First-principles data

Calculations on HfSe₂ (P4₂/nmc) (at 1.5 GPa) with PET-OMat-S+D3(BJ) (machine-learned potential) yield an average volume per atom of 22.9 Å^3/atom.